DFT results

Within r2SCAN meta-GGA, tetragonal Rb2AlH5 [No. 123] is found to have a distance to the next valence band of 2.38 eV.
YNb3Se6 [P63/mcm] was studied in r2SCAN meta-GGA, where its nearest neighbours (Nb–Se) equals 2.61 Å and its nearest neighbours (Y–Se) equals 2.82 Å.
tetragonal MgTa2Ru5B2 [No. 127] was studied in r2SCAN meta-GGA, where its states at Fermi level with spin-orbit coupling equals 0.51 per eV per atom and its cohesive energy with spin-orbit coupling equals 6.42 eV/atom.
triclinic C8H22Al2F2N2O8P2 [No. 2] was studied in r2SCAN+rVV10, where its bulk modulus equals 20 GPa.